First-principles data

In3SbP2 in I-4m2 by DFT-r2SCAN (remark: doubtful: the cell and its end members may not have kept one structure) → mixing energy relative to InSb and InP in the F-43m structure 45.95 meV atom⁻¹